Calculated properties

We ran HSE06 on the (0001) surface of MgNiO3 (R-3) (18.0 Å film) (remark: doubtful: the cell may not be fully relaxed) and found that its calculated electronic band gap is 2.71 eV.